Computed values

GLLB-SC gives Ga$_{2}$BeTe$_{4}$ (I-4, no. 82) (+2% biaxial strain in the (001) plane, other dimensions held) (remark: doubtful) an electron effective mass of 0.46 m0.
HSE predicts that B3 BeS (-1% biaxial strain in the (001) plane) has an electron effective mass of 0.35 m0.
r²SCAN gives ordered K$_{0.75}$Na$_{0.25}$Cl$_{2}$F (I4/mmm, no. 139) an electron effective mass of 0.57 m0.
GGA-PBEsol predicts that NaCs$_{2}$SbClF$_{5}$ (I4mm, no. 107) (remark: doubtful) has an electron effective mass of 3.83 m0.
GGA-PBEsol gives HfTiO4 (P-421m) (+0.5% biaxial strain in the (001) plane) (remark: doubtful) an electron effective mass of 3.29 m0.
mTASK gives Cd$_{6}$S$_{2}$SeTe$_{3}$ (Cm, no. 8) (+1% biaxial strain in the (001) plane) an electron effective mass of 0.17 m0.
HSE predicts that M-type TaLuO$_{4}$ has an electron effective mass of 1.43 m0.
GGA-PBEsol gives SiO$_{2}$ (Cc, no. 9) an electron effective mass of 0.56 m0. When SiO2 (amorphous) is measured, the electron mass is 0.5 m_e (film, tunnelling effective mass, thermally grown thin oxide, Fowler-Nordheim tunnelling).
GGA-PBEsol predicts that MnCa$_{2}$S$_{3}$ (C2/m, no. 12) has an electron effective mass of 0.61 m0.
GGA-PBEsol predicts that AuAgSr$_{4}$O$_{6}$ (Cmcm, no. 63) (at 20 GPa) (remark: doubtful: the result may have an error that comes from the set-up or the analysis) has an electron effective mass of 0.62 m0.
WC gives KClF$_{6}$ (R-3m, no. 166) (remark: doubtful) an electron effective mass of 2.05 m0.
TM predicts that C3H9ClSi (P21/m) (at 2 GPa) has an electron effective mass of 0.58 m0.
r²SCAN predicts that TaCs3SeTe3 (R3m) has an electron effective mass of 0.99 m0.
GGA-PBEsol gives Ag2ZnSiS4 (Pc) (at 6 GPa) an electron effective mass of 0.21 m0.
GGA-PBEsol predicts that Rb5CuBiP (R3m) has an electron effective mass of 0.17 m0.
DFT-LDA gives C5Cl3MnO5Sn (P21/c) (+2% biaxial strain in the (001) plane) an electron effective mass of 1.69 m0.